DFT results

the reaction Ni(tmeda)Cl2(g) + 2 SiH3CH3(g) → NiSi2(s) + tmeda(g) + C2H2(g) + 4 H2(g) + 2 HCl(g) (tmeda: tetramethylethylenediamine) was studied in CCSD(T) with measured sublimation enthalpies and rev-vdW-DF2's formation energy of the solid, where its ΔH<sub>r</sub> at 298 K equals 3.44 eV.
A Si atom (in C3H9Si; bonded to 3 C, and to O of the surface) of the adsorbed product of the step O-H* + SiMe3(NMe2) → O-SiMe3* + HNMe2 on hydroxylated (010) surface of β-Ga<sub>2</sub>O<sub>3</sub> with OH densities of 5.8 nm⁻² (terminal) and 5.8 nm⁻² (bridging) (surface concentration Γ = 0.73 nm⁻²) was studied in r2SCAN+rVV10 (remark: the product may have lower forms), where its minimum Si–C bond length equals 1.86 Å, its maximum Si–C bond length equals 1.87 Å, its Si–O bond length to the surface equals 1.66 Å and its height above the topmost non-hydrogen atom of the adsorbate-free surface equals 1.1 Å.
An O atom (neighbours Zn at 1.95 Å (which has 4 O), Zn at 2.01 Å (4 O), In at 2.04 Å (4 O), Zn at 2.34 Å (5 O); 3.06 Å from the defect) at an O vacancy (charge 0; the missing O was bonded to 3 In and 1 Zn; nearest metals Zn at 1.7 Å, In at 2.1 Å, In at 2.1 Å, In at 2.6 Å and In at 3.5 Å) in amorphous oxide with a metal composition of In:Ga:Zn = 2:1:1 (spectrum broadened by 1 eV, photon energies calibrated using the experimental ZnO peak) was studied in r2SCAN with half a core hole (remark: such values missed their lab check; a learned potential made the glass), where its O K-edge XANES onset energy at σ = 0.25 Mb equals 531.20 eV, its O K-edge XAS centroid (528–548 eV) equals 538.43 eV, its energy of the 1st of 3 peaks in the oxygen K-edge X-ray absorption spectrum equals 534.6 eV, its absorption peak position E<sub>peak</sub> at the O K edge (peak 2 of 3) equals 537.3 eV and its O K-edge XAS peak energy E<sub>peak</sub> (3rd of 3) equals 539.9 eV.
the gas-phase dissociative ionization e⁻ + SnF4(PH3) → SnF3(PH3)⁺ + F + 2 e⁻ was studied in PBE0-D3(BJ)//ωB97X-D3(BJ) (remark: not checked against measurements), where its minimum energy thermochemically required for the reaction at 0 K equals 12.20 eV.
Within RPBE//rev-vdW-DF2, cyclo[CH(SiH2)CHCHCHCH] adsorbed on Sc/Si-terminated ScSi(010) (axes c < a < b) (remark: the same calculation in rev-vdW-DF2 missed its lab check; the program warned about an electronic state) is found to have a formation energy (gas-phase references: SiH<sub>4</sub>, CH<sub>4</sub>, H<sub>2</sub>) of 5.89 eV.
Within LAK on r2SCAN geometries, an O atom (bonded to 2 In and 1 Ga at 1.83 to 2.14 Å) in amorphous oxide with a metal composition of In:Ga:Zn = 10:1:1 (pristine, quenched model 4) (remark: such values missed their lab check; a learned potential made the glass) is found to have a ¹⁷O QCC (C_Q) of 4.93 MHz.
An O atom (neighbours Zn at 1.97 Å (which has 4 O), Zn at 2.02 Å (4 O), In at 2.08 Å (5 O), Zn at 2.10 Å (5 O); 2.47 Å from the defect) at an O vacancy (charge +2; the missing O was bonded to 2 In and 2 Zn; nearest metals Zn at 2.1 Å, In at 2.4 Å, In at 2.5 Å, Zn at 2.5 Å and In at 3.2 Å) in amorphous oxide with a metal composition of In:Ga:Zn = 3:1:2 (spectrum broadened by 1 eV, photon energies calibrated using the experimental ZnO peak) was studied in LAK with a full core hole on r2SCAN geometries (remark: such values missed their lab check; a learned potential made the glass), where its O K-edge XANES onset energy at σ = 0.25 Mb equals 531.42 eV, its O K-edge XAS centroid (528–548 eV) equals 538.68 eV, its energy of the 1st of 3 peaks in the oxygen K-edge X-ray absorption spectrum equals 533.8 eV, its absorption peak position E<sub>peak</sub> at the O K edge (peak 2 of 3) equals 538.1 eV and its O K-edge XAS peak energy E<sub>peak</sub> (3rd of 3) equals 544.6 eV.
Within r2SCAN on r2SCAN+rVV10 geometries, the reaction Al-O + NH3 → Al-NH2 + H-O of one molecule with one Al-O bond in amorphous HfAl<sub>2</sub>O<sub>5</sub> network (lowest among the bonds of this kind examined) (remark: the same calculation in r2SCAN+rVV10 missed its lab check on reaction energies; a learned potential made the glass; the search is unsure in glasses with a metal; includes a lasting rearrangement of the glass) is found to have an E(product) − E(empty glass) − E(free molecule) of 0.20 eV.